First-principles data

DFT (r2SCAN) predicts that La2NaO6Ta (space group P21/c) (uniaxial strain ∥ [100]: +2%) (remark: without LO-TO splitting) has a highest zone-center phonon frequency of 735 cm⁻¹.

DFT (r2SCAN) gives C3Hf2Nb (space group P-3m1) (uniaxial strain ∥ [0001]: +0.8%) (remark: without LO-TO splitting) a highest zone-center phonon frequency of 645 cm⁻¹.